First-principles data

When H-phase Ti2AlN(0001) on a monoclinic MgV2O6(10-1) substrate is calculated with r2SCAN+rVV10 (remark: this method failed a lab check: work of separation), the interfacial work of separation is 4.29 J/m^2. When a crystalline Mo3Pt gate on HfO2, with 4.5 O/nm² at the interface is calculated with r2SCAN (remark: a learned potential made the glass; this method failed its lab check), the effective gate work function φm,eff is 4.537 eV. When phosphorene monolayer in contact with Rh(100) is calculated with r2SCAN+rVV10 with HSE06 band edges (remark: the sheet didn't stay whole; this method failed a lab check: a barrier's change between two contacts, against spectra), the electron injection barrier is 0.221 eV and the hole injection barrier is 1.296 eV. When orthorhombic Sb2S3(100) deposited on trigonal Si3N4(10-10) is calculated with r2SCAN+rVV10 with HSE06 band edges, the valence band step from Si3N4 to Sb2S3 is 0.34 eV and the conduction band step from Si3N4 to Sb2S3 is -4.02 eV. We ran r2SCAN+rVV10 with HSE06 band edges on hexagonal InN(10-10) with an anti-ThCr2Si2-type Gd2BiO2(101) overlayer (remark: this method failed a lab check: a barrier's change between two metals on one substrate; 4f levels left out) and found that its electron injection barrier is -0.68 eV and its hole injection barrier is 1.36 eV. When the interface between Zr3Ir and AlN(10-10) is calculated with r2SCAN, the interfacial energy γ is 1.46 J/m^2. We ran r2SCAN+rVV10 with HSE06 band edges on cubic Ca3SnO(110) with a cubic Nb3Al2C(110) overlayer (remark: this method failed a lab check: a barrier's change between two metals on one substrate) and found that its electron injection barrier is 0.50 eV and its hole injection barrier is -0.26 eV. When Ga_Si substitutional impurity at the NiSi2(110)∥Si(110) interface (1.59×10¹⁴ atoms/cm²) is calculated with r2SCAN (remark: an idealized interface; this method failed its lab check), the relative energy when substituting for Si in the bulk-like region of Si (main interface site = 0) is 0.99 eV, the energy on the substitutional site in the fifth atomic layer of Si relative to the main interface site is 0.87 eV, the E_rel (substitutional, Si atomic layer 3, main interface site = 0) is 0.69 eV, the energy on the substitutional site in the first atomic layer of Si relative to the main interface site is 0.14 eV, the relative energy when substituting for Si in the first NiSi2 atomic layer (main interface site = 0) is 0.00 eV and the ΔE (substituting for Si in NiSi2 atomic layer 2, relative to the main interface site) is 0.04 eV. When the Hg0.4375Zn0.5625S/Ge heterojunction, (110) orientation, at the in-plane lattice constant of Ge is calculated with HSE06 + spin-orbit coupling (remark: this method failed a lab check: barrier for electrons), the conduction band step from Hg0.4375Zn0.5625S to Ge is 0.542 eV. When Os(0001) on HfO2(111) (baddeleyite structure) is calculated with r2SCAN+rVV10, the interface distance d_int is 1.77 Å. We ran r2SCAN+rVV10 on cubic SrN2O6(100) on a chalcopyrite CaGeN2(001) substrate and found that its interfacial work of separation is 1.10 J/m^2, its shortest distance across the interface is 2.31 Å and its interfacial dipole shift is 0.60 eV. When Al3Sc(111) on top of Ti-terminated tetragonal perovskite-structured PbTiO3(100) is calculated with r2SCAN+rVV10 with HSE06 band edges, the electron injection barrier is 0.27 eV. We ran r2SCAN with HSE06 band edges on a crystalline Hf3TaC4 gate on Al2O3 (remark: a learned potential made the glass; doubtful) and found that its hole injection barrier is 4.178 eV. When rutile-type IrO2(101) on a tetragonal AlInAs2(100) [zincblende (110)] substrate is calculated with r2SCAN+rVV10 (remark: this method failed a lab check: work of separation), the interfacial work of separation is 2.13 J/m^2. We ran r2SCAN+rVV10 with HSE06 band edges on Pna21 BeSiN2(100) on C2/c SrGa4O7(100) and found that its valence band step from SrGa4O7 to BeSiN2 is -0.62 eV and its conduction band step from SrGa4O7 to BeSiN2 is 1.51 eV. We ran r2SCAN+rVV10 on antimonene monolayer in contact with Pd(111) and found that its Wad (unrelaxed) is 2.051 J/m^2, its vertical distance between the monolayer and the surface is 2.257 Å, its WF of the contact is 5.360 eV and its shift of the vacuum level caused by the 2D overlayer is -0.826 eV. We ran r2SCAN on the interface between Ca and CdSe(10-10) and found that its interfacial energy γ is -4.46 J/m^2. When monoclinic Y2SiO5(20-1) on a body-centered cubic Nb(110) substrate is calculated with r2SCAN+rVV10 (remark: this method missed its lab check), the film's through-thickness static dielectric constant κ is 11.0. We ran r2SCAN+rVV10 on trigonal SnSe2(0001) on an orthorhombic TlF3(101) substrate and found that its interfacial work of separation is 0.37 J/m^2, its shortest distance across the interface is 2.80 Å and its interfacial dipole shift is -1.44 eV. We ran r2SCAN with HSE06 band edges on a crystalline Ti3Ag gate on HfO2, with 2 O/nm² at the interface (remark: a learned potential made the glass; doubtful) and found that its hole injection barrier is 4.31 eV. We ran r2SCAN+rVV10 on hexagonal VP(10-10) on a tetragonal AgYTe2(001) substrate (remark: this method failed a lab check: work of separation) and found that its interfacial work of separation is 0.88 J/m^2. We ran r2SCAN on a crystalline Ta3ZrN4 gate on Al2O3, with 2 O/nm² at the interface (remark: a learned potential made the glass; this method failed its lab check) and found that its effective gate work function φm,eff is 5.397 eV. We ran r2SCAN on the interface between WIr3 and InAs(100) and found that its interfacial energy γ is 1.33 J/m^2. When tetragonal CoSn2(110) on a tetragonal Bi2OS2(001) substrate is calculated with r2SCAN+rVV10 (remark: this method failed a lab check: work of separation), the interfacial work of separation is 0.65 J/m^2.